When IrO<sub>2</sub>(100) (P4<sub>2</sub>/mnm) deposited on AlGaN<sub>2</sub>(100) (Pmc2<sub>1</sub>) [wurtzite (11-20)] is calculated with r2SCAN+rVV10 (remark: this method failed a lab check: work of separation), the interfacial work of separation is 2.53 J m-2.